Calculated properties

Task: estimate the B3LYP-D4/C-PCM result for the 2nd intermediate of Y-O scission in Y₂O₃ wet etching (etchant H₃PO₄, water solvent, cluster model YF₂(H₂O)-OY(OH)₂(H₂O)) (3 further explicit waters, etchant at 1 mol/L, a path on which the metal first binds the new group; at this point: with the bond whole and a new group other than water on the metal).
Answer: yttrium–oxygen separation along the bond to the leaving group 2.304 Å